Computed values

α-SnSe, chlorine substitutional on selenium, doped with 25% chlorine
functional: HSE06
calculated gap between filled and empty levels: 0.000 eV

NbAs2 (space group C2/m, #12), zinc substitutional on arsenic (8-fold site), site fraction 1/24
functional: PBEsol
calculated gap between filled and empty levels: 0.000 eV

orthorhombic ZnSiN2 (space group Pna2_1, #33), nickel substitutional on zinc, site fraction 1/8
functional: EV93
calculated gap between filled and empty levels: 0.895 eV

Ba8BO15 (space group Cm)
functional: LC-ωPBE
calculated gap between filled and empty levels: 5.578 eV
largest spin moment on one atom: 0.205 μB

K4Na2AsBi (space group P-6m2, #187), sulfur substitutional on arsenic, site fraction 1/4
functional: r2SCAN
calculated gap between filled and empty levels: 0.000 eV

In5GaAs4Sb2 (space group Pmm2), neutral As vacancy (site 2 of 4), 24-atom cell
functional: r²SCAN+D3(BJ)-ATM
calculated gap between filled and empty levels: 0.000 eV

Ag8Bi4Sb4TeSe15 (space group Pm, #6)
functional: LDA
calculated gap between filled and empty levels: 0.000 eV

In2Ga2PAs3 (space group Cmm2)
functional: LDA
calculated gap between filled and empty levels: 0.062 eV